Computed values

crystal & space group & case & method & result \\
\hline
GaAs & F$\bar{4}$3m & primary knock-on arsenic atom, E$_{PKA}$ = 10.9 eV, single run, coordination 4 Ga, 144-atom box, 0 K, recoil angle ≈3° to [$\bar{1}$$\bar{1}$$\bar{1}$] and 3° to a PKA-to-neighbor bond vector, impact parameter b = 0.1 Å for Ga 2.5 Å ahead & r2SCAN molecular dynamics & distance of the primary knock-on atom (PKA) from its initial position at 61.81 fs 0.53 Å; distance of the primary knock-on atom (PKA) from its initial position at 89.45 fs 0.15 Å; distance of the primary knock-on atom (PKA) from its initial position at 136.28 fs 0.08 Å; distance of the primary knock-on atom (PKA) from its initial position at 203.78 fs 0.10 Å; distance of the primary knock-on atom (PKA) from its initial position at 301.28 fs 0.48 Å; distance of the primary knock-on atom (PKA) from its initial position at 451.28 fs 0.32 Å \\
SiC & P6$_3$mc & primary knock-on carbon atom, polytype 4H, site: one of the inequivalent positions, coordination: 4 Si, cell: 192 atoms at 0 K, recoil direction: [0.59 -1 0.41 -0.04], angle to bonded-neighbor direction: 34°, impact parameter: 0.4 Å to C lying 3.0 Å ahead, recoil energy: 29.7 eV, one run & r2SCAN molecular dynamics & distance of the primary knock-on atom (PKA) from its initial position at 23.71 fs 2.99 Å; distance of the primary knock-on atom (PKA) from its initial position at 36.92 fs 3.79 Å; distance of the primary knock-on atom (PKA) from its initial position at 53.53 fs 3.97 Å; distance of the primary knock-on atom (PKA) from its initial position at 81.2 fs 4.01 Å; distance of the primary knock-on atom (PKA) from its initial position at 122.01 fs 3.83 Å; distance of the primary knock-on atom (PKA) from its initial position at 180.84 fs 4.59 Å \\